Calculated properties

According to PET-OMat, harmonic, on a structure that the potential relaxed and DFT didn't, monoclinic Sc₆Ge [C2/m, No. 12] has a lowest Γ-point optical phonon frequency from a machine-learned potential (negative if imaginary) of 59 cm^-1, a ML-potential frequency of the top Gamma-point phonon excluding the LO shift of 238 cm^-1, a lowest phonon frequency at cell-doubling wavevectors from a machine-learning potential (negative if imaginary) of 32 cm^-1, a largest imaginary phonon frequency from a machine-learning potential (given as negative, 0 if none) of 0 cm^-1, a maximum phonon frequency (machine-learning potential) of 238 cm^-1 and an average vibrational frequency calculated with a machine-learned force field of 157 cm^-1.